Simulation summary

When the etch step (*Si)2(*SiCl)SiCl + Cl(g) → (*Si)2SiCl2 + *SiCl• (Cl• breaking the Si-Si dimer bond) on silicon (100)-(2×1) with a single chlorine on each dimer atom (cell area 1.18 nm²) is calculated with r2SCAN+rVV10, the new silicon–chlorine bond length in the product is 2.07 angstrom.